Computed values

Crystal & Method & Remark & E_TS − E_IS, with the adsorbed reactant as initial state [eV] \\
\hline
reaction WH2Cp2* → WH2(cyclo[CCHCHCHCH])(Cp)* + H* on W(110) & rev-vdW-DF2 & this method missed its lab check; an adsorbate's ring lies on the surface, and has nearly left its metal; it probably has a faster way to split & 0.75 \\